compound & space group & system & method & remark & result \\
\hline
α-aluminum oxide & - & Ge_Al-Mg_Al, charge +1, spin 1/2, about C1 symmetry, nucleus: Al with 6 O at 1.79 to 2.22 Å, 2.22 Å from the atom with the most spin & PBEsol on HSE06 geometries & HSE06, which gave the structure, may spread the hole too far; the isotropic part lacks core polarization & isotropic ²⁷Al HFCC -9.28 MHz; ²⁷Al anisotropic hyperfine constant b (A∥ = a + 2b) 0.87 MHz \\
the reaction Co(tmeda)Cl2(g) + 1/2 Si2H6(g) → Co(s) + CH3N(CH3)CHCHN(CH3)CH3(g) + SiCl2(g) + 5/2 H2(g) & - & tmeda: tetramethylethylenediamine & r²SCAN+rVV10//rev-vdW-DF2 & this method missed its lab check, putting depositions too far uphill & E_elec(products) − E_elec(reactants) 2.71 eV; reaction free energy at 200 °C with each gas at 1 bar 0.38 eV; reaction free energy at 300 °C with each gas at 1 bar -0.02 eV; reaction free energy at 400 °C with each gas at 1 bar -0.43 eV \\
amorphous ternary oxide containing indium and zinc in a mole ratio of 1 to 5 & - & O atom (neighbours Zn at 1.94 Å (which has 4 O), Zn at 2.04 Å (4 O), Zn at 2.05 Å (5 O), In at 2.06 Å (5 O)), pristine structure from quench run 4 & r²SCAN ΔSCF & not checked against measurements; a learned potential made the glass & oxygen 1s core-level binding energy minus its mean value in the film without defects 0.06 eV \\
shorted metal-ferroelectric-metal structure of Pca2_1 Hf0.5Zr0.5O2(001) with Ti-terminated TiB2(0001) as top and bottom electrodes & - & 8 cation planes thick, ordered alloy, AlB2-type TiB2 strained to fit the film, abrupt single-domain model, polarization counted from cubic fluorite, polarized from bottom to top, with one O moved from the film's outermost layer into the electrode at the bottom interface, one per 79 Å², neutral cell & r²SCAN+rVV10 & not checked against measurements & electrons transferred from defect to bottom-electrode atoms (Bader) -0.65; defect-to-top-electrode electron transfer (Bader, electrode atoms only) -0.07; Bader atomic charge of the relocated O -1.47 e; distance of the displaced O past the first metallic plane of the electrode 2.70 Å \\
hexagonal lanthana & P-3m1 & Fe_La center, charge +2, spin 7/2, about Cs symmetry, nucleus: Fe with 4 O at 1.91 Å, part of the defect and with the most spin & HSE06 hybrid DFT & transition-metal guests' couplings missed their lab check; the orbital term is left out, and may be large & isotropic ⁵⁷Fe hyperfine coupling constant A_iso -12.8 MHz; ⁵⁷Fe dipolar hyperfine parameter A_dip (A∥ = A_iso + 2A_dip) -0.02 MHz \\
amorphous ternary oxide containing indium and zinc in a mole ratio of 5 to 1 & - & O atom (neighbours Zn at 1.93 Å (which has 4 O), In at 2.12 Å (6 O), In at 2.15 Å (6 O), Zn at 2.16 Å (5 O)), quenched sample no. 7, free of defects, convolved with a 1 eV broadening function, energies calibrated on the observed peak of ZnO & r²SCAN with half a core hole & not checked against measurements; a learned potential made the glass & absolute height of the 1st of 3 peaks in the oxygen K-edge absorption spectrum 0.85 Mb; cross section at the 2nd of 3 maxima in the O K-edge NEXAFS 0.92 Mb; O K-edge absorption cross section at the 3rd of 3 peaks 0.89 Mb \\
hydroxylated m-HfO2(-111) with 2.3 terminal and 2.3 bridging OH groups per nm² & - & band of the skeletal bend at Si bonded to two C, N and O (2 modes per cell) at the reacting site after the step O-H* + SiMe2(NMe2)2 → O-SiMe2(NMe2)* + HNMe2, simulation cell of 1.3 nm² & rev-vdW-DF2 & such values missed their lab check in r2SCAN+rVV10; the product may have lower forms; less sure, as it couples to atoms that were held & mean harmonic wavenumber weighted by IR intensity 355 1/cm \\
gaseous Mo(CO)5(py) & - & name: pentacarbonyl(pyridine)molybdenum & binary-encounter-Bethe (BEB) theory on Hartree-Fock orbitals with an ωB97M-V threshold & not checked against measurements; its ionization threshold is unsure & electron-impact TICS at 8 eV 0.185 Å²; electron-impact TICS at 10 eV 1.32 Å²; electron-impact TICS at 12 eV 2.61 Å²; electron-impact TICS at 15 eV 4.64 Å²; electron-impact TICS at 20 eV 9.26 Å²; electron-impact TICS at 30 eV 18.3 Å² \\
partially F-substituted Si(100)-(2×1):Br (one Br per dimer atom, 3.4 Br nm⁻² exchanged for F) & - & cell area 1.18 nm² & r²SCAN+rVV10 & - & mean Bader charge of added F bonded to 1 Si -0.88 e; d_F-Si (avg.), added F bound to 1 Si 1.601 Å \\
amorphous InGa3Zn2O8 capped with amorphous Al2O3 & - & O atom (bonded to 3 Al at 1.79 to 1.86 Å; 1.2 Å into the amorphous Al2O3 from the interface) in a stack & PBEsol ΔSCF on HSE06 geometries & atoms' shifts narrowly missed their lab check; one small model of the interface & core-level shift (CLS) of O 1s from its mean binding energy at interior sites of the amorphous Al2O3 0.25 eV; O 1s binding energy shift without final-state screening, measured from the average line inside the amorphous Al2O3 0.29 eV; total minus initial-state O 1s core-level shift (both relative to the mean line inside the amorphous Al2O3) -0.04 eV \\
*CH3N(CH3)CH2CHNCH → *N(CH3)2 + *CH2CHNCH on the Al-terminated (100) facet of NiAl & - & - & r²SCAN+rVV10//rev-vdW-DF2 & not checked against measurements & energy of reaction with all species adsorbed separately -0.69 eV \\
monoclinic-phase ZrO2 (P21/c) with 3.12% of anion sites occupied by N and 3.12% by Cl & - & Zr32O60N2Cl2 cell at its equilibrium lattice parameters & r2SCAN meta-GGA & not checked against measurements & shortest axis of the pseudocubic unit cell 5.191 Å; pseudocubic lattice parameter b_pc, with a_pc ≤ b_pc ≤ c_pc 5.274 Å; longest pseudocubic lattice parameter 5.327 Å \\
bare Ir(111) & - & C atom (bonded to H and 2 C, and to Ir of the surface) of intact adsorbed (1,5-cyclooctadiene)(ethylcyclopentadienyl)iridium, coverage 0.63 per nm² & r²SCAN ΔSCF on r²SCAN+rVV10 geometries & not checked against measurements; partly dissociated, with a bond stretched by over 18% & core-level C 1s binding-energy shift (relative to C bonded to H, 2 C and Ir in gaseous Ir(EtCp)(cod), 1.44, 1.51 and 2.10 Å from its heavy neighbours, after adding the adsorbate-free surface's work function) -0.15 eV; initial-state part of the C 1s shift (relative to C bonded to H, 2 C and Ir in gaseous Ir(EtCp)(cod), 1.44, 1.51 and 2.10 Å from its heavy neighbours, after adding the adsorbate-free surface's work function) 2.26 eV; final-state (screening) part of the C 1s shift (relative to C bonded to H, 2 C and Ir in gaseous Ir(EtCp)(cod), 1.44, 1.51 and 2.10 Å from its heavy neighbours, after adding the adsorbate-free surface's work function) -2.41 eV \\
low-cristobalite SiO2 (101) facet carrying trimethylsilyloxy groups at 2.4/nm² and OH at 2.4/nm² & - & O atom (in a molecule with no bond to the surface; bonded to S; one of 2 alike) of intact adsorbed MeSO3H, adsorbate coverage of 0.61 per nm² & r²SCAN on r²SCAN+rVV10 geometries & one of several forms of this termination & initial-state Bader charge of O (no core hole) -1.33 e; q_Bader(O) with the core hole (hole charge included) -0.73 e; extra electrons in the adsorbate's Bader volumes with the core hole relative to the ground state (overestimate of charge transfer) 0.08; difference between the highest and lowest initial-state O 1s shifts of like atoms 0.24 eV \\
single adsorbed cobalt atom on (111)-oriented nickel strained 1.5% in biaxial tension & - & - & RPBE & - & nearest-neighbour distance to Ni at the saddle point for the most facile hop 2.23 Å; adatom height at the transition state of the easiest hop, relative to the clean surface's outermost atom 1.70 Å; atoms-in-molecules (AIM) charge at the saddle point of the minimum-barrier hop 0.17 e; abs(m_s) of the adatom from Hirshfeld partitioning, saddle point of the lowest-barrier hop 2.24 μB \\
hafnium nitride & Fm-3m & under uniaxial tension along [110], all other stress components relaxed & DFT (PBEsol) & not checked against measurements; in r2SCAN an instability sets in before the peak & critical engineering strain ε_c at peak tensile stress 35 % \\
freestanding 1T-HfSe2 monolayer with one N adatom & - & - & HSE06 hybrid DFT & a further charge may be stable & most positive stable charge state 1 e; minimum stable defect charge q_min 0.00 e \\
molybdenum monocarbide & P-6m2 & vanadium diffusion by exchange with a vacancy, at a Mo lattice site with a paired Mo vacancy, rich limits bounded by the pure elements or by spontaneously forming vacancies, no competing compounds included & optB86b-vdW on r²SCAN geometries & the same calculation in r2SCAN missed its lab check; diffusion in real samples may be far faster & diffusion activation energy at the equilibrium vacancy concentration under Mo-rich conditions 8.93 eV; diffusion activation energy at the equilibrium vacancy concentration under C-rich conditions 8.48 eV \\
amorphous InGaZnO_x (In/Ga/Zn molar ratio 5/1/3) & - & O atom (bonded to 1 In and 2 Zn; to 3 In and 1 Zn without the defect; 1.86 Å from the defect) at an O vacancy (charge +2; the missing O was bonded to 3 In and 1 Zn; nearest metals Zn at 2.1 Å, In at 2.5 Å, In at 2.6 Å, In at 2.8 Å and Zn at 3.1 Å) & LAK on r²SCAN geometries & such values missed their lab check; a learned potential made the glass; includes a lasting rearrangement of the glass & ¹⁷O quadrupolar coupling constant C_Q 4.68 MHz \\
Ru(0001) surface with a monolayer of hydrogen adsorbed at fcc hollow sites & - & C atom (in a molecule with no bond to the surface; bonded to 2 H and 2 C; one of 4 alike) of intact adsorbed HexSH, adsorbate coverage of 0.99 per nm² & RPBE ΔSCF on r²SCAN+rVV10 geometries & its lab check passed, but had no case like this; the hole is probably overscreened in this small cell & C 1s core-level binding energy relative to E_F (calibrated against one experimental peak) 284.31 eV \\
Zr on Ru's site in amorphous Ru70Ta30 & - & mean over sites & RPBE on r²SCAN geometries & the same calculation in r2SCAN missed its lab check; a learned potential made the glass; some hops differ from the host atom's; only 2 sites gave a value; sites were chosen for an easy hop of the host's atom & difference in vacancy-mediated diffusion activation energy from Ru self-diffusion, taken as barrier difference less vacancy binding energy -1.28 eV \\
monoclinic ZrO2 & P21/c & N on O's site next to Ti on Zr's site, in its lowest form at each charge & DD-r²SCAN & not checked against measurements & lowest principal elastic dipole moment at charge +3 and E_F = E_v (positive sign: defect expands the lattice) -8.8 eV; second-largest principal value of the elastic dipole tensor P_ij at q = +3 with the Fermi level at the valence band edge (positive sign for expansion) -0.2 eV; largest eigenvalue of the defect force-dipole tensor at charge +3, with the Fermi level at the valence band edge (positive when the defect expands the lattice) 6.2 eV \\
bare Cu(111) & - & surface Cu atom (bonded to 9 Cu, and to Cl and W of the adsorbate; 0.1 Å above the adsorbate-free surface's top heavy atom; one of 2 alike) beside intact adsorbed WCl5, coverage 1.14 per nm² & PBEsol ΔSCF on r²SCAN+rVV10 geometries & its lab check passed, but had no case like this; may be in another magnetic state & Cu 2p3/2 core-level binding energy relative to E_F (calibrated against one experimental peak) 932.53 eV; Cu 2p3/2 CLS relative to the substrate component -0.28 eV \\
onefold-coordinated O atom bonded to a single Si near the interface of amorphous SiO2 on monolayer MoS2 & - & 1.6 Å into the amorphous SiO2 from interface 1, total charge 0, reaction: O-H + H′2 → O-H′ + HH′ & HSE06+D3(BJ) + transition-state theory with a kT/h prefactor & one path at one site in one model; this method missed its lab check & log10 k_f (k_f in s⁻¹, ZPE-corrected) at 125 °C -13.8; log10 k_f (k_f in s⁻¹, ZPE-corrected) at 400 °C -2.6; log10 of the ZPE-corrected reverse rate constant in s⁻¹ at 125 °C -13.8; log10 of the ZPE-corrected reverse rate constant in s⁻¹ at 400 °C -2.7 \\